At the r2SCAN+rVV10 level, a free-standing (011) film of 8 cation layers cut from polar orthorhombic (Pca21) Hf0.5Zr0.5O2 (polar axis c, Hf and Zr in alternate planes, bare) (remark: not checked against measurements; includes the effect of the field from its faces' net charge; it may have no barrier to the lower form; only metastable) shows a surface excess energy per unit area relative to the parent crystal, averaged over both sides of 2.035 J/m^2, a ΔE vs. bulk monoclinic (P21/c) of 633.7 meV per cation and a relative energy (vs. this slab's lowest-energy structure found) of 104 meV per cation.
According to TASK, near-interfacial F_i defect in an a-Al2O3/a-InGaZn4O7 stack (0.3 Å into the amorphous Al2O3 from interface 1, bonded to 2 Al at charge +3, bonded to 1 Al + 1 Zn at charge -1) (remark: one site in one model; one charge is only metastable; the glass itself may hold the carrier; the same calculation in HSE06 missed its lab check) has a thermodynamic charge-state transition energy (0/-1) measured from the valence band top of amorphous InGaZn4O7 of -0.01 eV.
At the ωB97M-V//ωB97X-D3(BJ) level, the gas-phase oxidative addition MoI4 + CH3OH → MoH(CH3O)I4 (remark: this method missed its lab check on transition metals' reaction enthalpies) shows a molar reaction enthalpy ΔrH at T = 298 K of 87.9 kJ/mol, a reaction free energy ΔG at 100 °C and 1 bar of 145.3 kJ/mol, a reaction free energy ΔG at 200 °C and 1 bar of 161.1 kJ/mol, a reaction free energy ΔG at 300 °C and 1 bar of 176.7 kJ/mol and a reaction free energy ΔG at 400 °C and 1 bar of 192.2 kJ/mol.
According to DFT-r2SCAN, ZnO (space group P6_3mc) (wurtzite structure, in hydrostatic tension) has a shortest Zn–O bond length at peak stress among bonds present in the unstrained crystal of 2.16 angstrom and a maximum Zn–O bond length at peak stress (bonds as defined in the unstrained crystal) of 2.24 angstrom.
At the rev-vdW-DF2 level, the band of the rock of CH3 bonded to C (the lower in wavenumber of 2 such; 4 modes per cell) at the reacting site after the step O-H* + Ru(EtCp)(dmpd) → O-Ru(dmpd)* + EtCpH (dmpd = 2,4-dimethylpentadienyl) on α-cristobalite SiO2(101) with 4.9 single silanols per nm² (1.6 nm² cell) (remark: not checked against measurements; the product may have lower forms) shows a surface-normal component of the infrared intensity per cell of 53 km/mol.
At the rev-vdW-DF2 level, the transition state for diffusion of F into the Al-terminated γ-TiAl(110) surface (indices of the four-atom cell, the most weakly bound atom of an adsorbed layer of 4.4 F atoms/nm² (3 per cell), with the others left on the surface, between its most stable site up to 2.15 Å deep and that 2.15 to 5 Å deep) shows a maximum host displacement Δr_max due to all F atoms in the cell of 0.69 angstrom and an E_strain of the host lattice (whole cell, due to all F atoms) of 2.17 eV.
According to r2SCAN with semicore states, an O atom (bonded to 2 In and 2 Zn at 2.05 to 2.22 Å) in a-InZnO (In:Zn = 5:1) (defect-free, quenched sample 4) (remark: such values missed their lab check; a learned potential made the glass) has a ¹⁷O quadrupole coupling C_Q (eQV_zz/h) of 3.99 MHz.
At the HSE06 on r2SCAN geometries level, a Ga atom (bonded to 4 O; 3.53 Å from the defect) at an O vacancy with one H 2.2 Å away (charge -1; as H on metal; the missing O was bonded to 1 Ga and 3 Zn; the metals nearest to the vacant site are Zn at 1.5 Å, Zn at 1.9 Å, Zn at 2.1 Å, Ga at 2.3 Å and Ga at 3.4 Å) in a-GaZnO (Ga:Zn = 1:1) (remark: such values missed their lab check; a learned potential made the glass; the structure isn't a minimum in HSE06; metals trap two of the electrons) shows a ⁷¹Ga C_Q of 10.8 MHz.
At the r2SCAN on r2SCAN+rVV10 geometries level, one He atom in amorphous GeSe (at one cell's lowest site, centred 3.56 Å from the nearest atom of the undisturbed glass, closest contact He to Se 3.56 Å) (remark: not checked against measurements; a learned potential made the glass) shows a solution energy E_sol (gas-phase reference, negative = bound) of 0.01 eV.
At the r2SCAN+rVV10//rev-vdW-DF2 level, CH3CO(ads) on RuAl(110) with Al/Ru termination (remark: the same calculation in rev-vdW-DF2 missed its lab check; the slab's lower magnetic state isn't used) shows a formation energy E_f with respect to gaseous CH4, H2O and H2 of 1.17 eV.
At the DFT-PBEsol level, an isolated Ru adatom on graphene under 1.5% biaxial tensile strain (remark: the same calculation in r2SCAN+rVV10 missed its lab check on barriers) shows a surface migration energy by the hopping mechanism, easiest direction of 0.873 eV.
According to DFT-HSE06, a single O vacancy in the near-interface region of an amorphous Al2O3/(-201)-oriented β-Ga2O3 structure (3.1 Å into the amorphous Al2O3 from interface 1) (remark: one site in one model; one charge is only metastable; a lower structure may be missing; this method missed its lab check) has a thermodynamic transition level ε(+2/+1) relative to the β-Ga2O3 VBM of 5.17 eV and a thermodynamic transition level ε(+2/0) relative to the β-Ga2O3 VBM of 4.73 eV.
At the HSE06 on r2SCAN geometries level, Mo_Si at a 90° Si-core Shockley partial on the (0001) basal plane of SiC (space group P6_3mc) (4H polytype, Burgers vector 1/3⟨1-100⟩, line along ⟨11-20⟩, glide plane (0001), core structure: glide set, with the single-period reconstruction, one defect per 12.3 Å of line) (remark: the same calculation in r2SCAN missed its lab check in Si) shows a dislocation binding energy for a Fermi level 0.76 eV above the valence band maximum, positive if attractive of 1.24 eV and a dislocation binding energy for a Fermi level 2.61 eV above the valence band maximum, positive if attractive of 1.31 eV.
At the PBEsol ΔSCF on r2SCAN+rVV10 geometries level, a Cl atom (bonded to Al of the surface) of reacted SiH2Cl2 (split into ClH2Si (on O) and Cl (on Al)) on clean amorphous Al2O3 surface (coverage 0.90 per nm²) (remark: its lab check passed, but had no case like this; one small patch, and a learned potential made the glass; other products may be lower) shows a Cl 2p3/2 binding energy (referenced to the vacuum level of the adsorbate-free surface, calibrated to one measured line) of 204.35 eV.
According to optB88-vdW//rev-vdW-DF2, Al(C2H5)3* → Al(C2H5)2* + C2H5* on the Al/Co-terminated CoAl(110) surface with 14.3 preadsorbed Al atoms/nm² (0.91 nm² cell) (remark: the same calculation in rev-vdW-DF2 missed its lab check on clean surfaces' barriers; the saddle has no imaginary mode on a rigid slab) has a transition-state energy relative to the gas-phase reactant of -1.74 eV.
According to rev-vdW-DF2, the reaction SiH2Cl2* → SiHCl2* + H* on Si-terminated Mo3Si(110) precovered with 8.9 Cl per nm² (1.35 nm² cell) (remark: this method missed its lab check on clean surfaces' barriers; the layer rearranges into a higher form than its reference, and a lower one may exist; the barrier may be too low, as DFT didn't follow the whole path) has a reverse activation energy relative to the separately adsorbed products of 1.13 eV.
According to rev-vdW-DF2, CH3CH2I* → C2H5* + I* on Ir(111) already carrying 2.9 × 10¹⁴ CH2CHCH2/cm² (1.03 nm² cell) (remark: this method missed its lab check on clean surfaces' barriers; the program warned about an electronic state; the layer rearranges into a higher form than its reference, and a lower one may exist) has an activation barrier relative to the adsorbed reactant of 0.55 eV, a reverse activation energy relative to the separately adsorbed products of 1.79 eV and a ΔΔE_TS (covered − clean, each vs. gas phase) of 0.68 eV.
At the RPBE//rev-vdW-DF2 level, MoCl5 on H/Mo(321) at an H precoverage of 10.8 atoms/nm² (1.11 nm² cell) (remark: the same calculation in rev-vdW-DF2 missed its lab check on clean surfaces; it may split as it lands; an adsorbed state may be short-lived) shows an adsorption energy penalty vs. the clean surface (positive = weaker binding) of 1.91 eV.
According to r2SCAN+rVV10 on r2SCAN geometries, one impact of a neutral 15 eV Ar atom on clean Cu(111) dosed with 9.1 Cl atoms per nm² (incident along the normal, aimed at a point 0.1 Å from the highest atom, which is Cl, on a line that passes 0.11 Å from Cl 1.6 Å above the top and 1.10 Å from Cu 0.4 Å below the top, slab at 0 K, at the moment of the greatest force on the projectile) (remark: not checked against measurements; one trajectory, not a mean) has an E_pot relative to the resting slab plus the isolated projectile of 7.81 eV.
At the rev-vdW-DF2//r2SCAN+rVV10 level, a neutral N atom on Si's site in 4H-SiC (11-20) surface with all dangling bonds capped by H (1.07 nm² cell) (remark: r2SCAN+rVV10 missed its lab check; includes a rearrangement of the surface; the dopant has lost some of that site's bonds) shows a segregation energy E(top atomic layer) − E(atomic layer 5) of -2.28 eV, a ΔE(5→2) for segregation between atomic layers (negative if favourable) of -0.69 eV, a segregation energy, E(atomic layer 3) − E(atomic layer 5) of -0.11 eV and a segregation energy E(L4) − E(L5) of -0.06 eV.
According to RPBE ΔSCF on r2SCAN+rVV10 geometries, a surface Ru atom (bonded to 9 Ru, and to Hf of the adsorbate; 0.1 Å below the adsorbate-free surface's top heavy atom) beside intact adsorbed Hf(OtBu)4 on bare Ru(0001) (coverage 0.63 per nm²) (remark: its lab check passed, but had no case like this) has a BE(Ru 3d5/2) relative to the Fermi edge with single-line experimental calibration of 279.52 eV and a Ru 3d5/2 BE shift from the substrate signal of -0.48 eV.
According to BEEF-vdW on rescaled rev-vdW-DF2 geometries, a single Pd-for-Si substitution in the top atomic plane of the Mo/Si-terminated tetragonal MoSi2(110) slab (remark: the same calculation in rev-vdW-DF2 missed its lab check on pure metals) has a substitution energy of Pd for Si relative to bulk Pd and bulk Si of -0.34 eV and an energy of the impurity at this site relative to the same kind of site 4.5 Å deep (negative means more stable here) of -2.77 eV.
According to RPBE//rev-vdW-DF2, the elementary step *SiCl2F2 → *SiCl2F + *F on the Ni/Si-terminated (010) facet of NiSi in the cell setting with b < a < c (remark: the path may rise further; only an estimate, as no saddle converged; the reactant is unbound in this method, so this means little) has an activation barrier relative to the adsorbed reactant of 1.06 eV.
According to DFT-r2SCAN, V migration by the vacancy mechanism in Ta (space group Im-3m) (path: the lowest for long-range travel, on Ta's site, paired with a vacancy of Ta) has a migration energy of 1.02 eV.
According to r2SCAN+rVV10, a surface Zr atom (bonded to 5 O, and to O of the adsorbate; 1.0 Å below the adsorbate-free surface's top heavy atom) beside intact adsorbed acetone on bare monoclinic ZrO2(-111) (coverage 0.75 per nm²) (remark: a bond of the surface opens) has a smallest bonded Zr–O distance of 2.07 angstrom, a longest Zr–O bond length of 2.26 angstrom and a substrate–adsorbate bond distance d(Zr–O) of 1.98 angstrom.
At the HSE06 on r2SCAN geometries level, an O atom (bonded to 1 In and 3 Zn; 3.44 Å from the defect) at an O vacancy (charge +2; the missing O was bonded to 2 In and 2 Zn; nearest metals Zn at 2.3 Å, Zn at 2.3 Å, In at 2.7 Å, In at 3.0 Å and Zn at 3.0 Å) in a-InZnO (In:Zn = 1:2) (remark: such values missed their lab check; a learned potential made the glass) shows a ¹⁷O quadrupole coupling C_Q (eQV_zz/h) of -2.36 MHz.
At the r2SCAN+rVV10 level, O-covered ZrN(100) at a coverage of 4.8 O atoms/nm², starting from the clean surface (0.84 nm² cell) (remark: a rebuilt layer, which a real surface needn't reach; from a provisional projection) shows an initial mean ICOHP of intact Zr–N backbonds, surface Zr later bonded to 2 added O of -3.58 eV and a final-state average ICOHP of the unbroken back bonds to N of surface Zr atoms having 2 added O neighbors of -5.74 eV.
According to r2SCAN with half a core hole, an O atom (of a hydroxyl; neighbours In at 2.14 Å (which has 5 O), In at 2.27 Å (6 O), In at 2.42 Å (6 O); H at 1.015 Å; 1.02 Å from the defect) at interstitial H (charge +1; as a hydroxyl; nearest metals In at 2.5 Å, In at 2.6 Å, In at 2.7 Å, In at 2.8 Å and In at 2.9 Å) in In2O3 in the amorphous state (1 eV broadening, energy scale calibrated to ZnO's measured peak) (remark: not checked against measurements; a learned potential made the glass) has an absolute height of the 1st of 2 peaks in the oxygen K-edge absorption spectrum of 0.95 Mb and an O K-edge XANES peak height (absolute cross section, 2nd of 2 peaks) of 1.30 Mb.
At the HISS level, germanium dangling bond with two Ge neighbors and one O neighbor, near the interface between Ge(001) and Al2O3 (0.3 Å into the Ge from interface 2, the lower (001) face of Ge against Al2O3, total charge 0, reaction: Ge-H + HF → Ge-F + H2) (remark: one path at one site in one model; the products have a lower arrangement; not checked against measurements) shows a FS energy vs. lone neutral passivated center and HF(g) of 1.06 eV.
According to r2SCAN-D4/SMD//B3LYP-D4, Si–Ge oxidation by ClO⁻(aq) in SiGe modeled as the SiH(GeH3)(OH)-GeH3 cluster (3 further explicit waters, etchant at 1 mol/L, one-step oxidation) (remark: this method missed its lab check; the change with temperature is unreliable; only the oxidant's O transfer was searched, and its Cl transfer may be much faster; ωB97M-V's barriers for Ge and SiGe are far above those from measured etch rates) has a log10 of the pseudo-first-order Eyring rate constant per bond in s⁻¹ at 80 °C and 1 mol/L etchant of 5.5.
According to harmonic transition-state theory on RPBE//rev-vdW-DF2, the decomposition of surface-bound O2 to 2 surface-bound oxygen atoms on Rh(211) already carrying 5.6 Cl per nm² (1.07 nm² cell) (remark: an adsorbed state may be short-lived; the saddle is mainly another motion than the bond's breaking) has a log₁₀ of the forward rate constant kf (s⁻¹) at 200 °C of 10.0, a log₁₀ of the forward rate constant kf (s⁻¹) at 300 °C of 10.5 and a log₁₀ of the forward rate constant kf (s⁻¹) at 400 °C of 10.9.
According to r2SCAN with semicore states, a Ga atom (bonded to 4 O at 1.79 to 1.94 Å) in amorphous In-Ga-Zn oxide (In:Ga:Zn = 5:1:3) (defect-free, quenched sample 5) (remark: such values missed their lab check; a learned potential made the glass; the sign means little, as η is near 1) has a ⁷¹Ga C_Q of -22.2 MHz.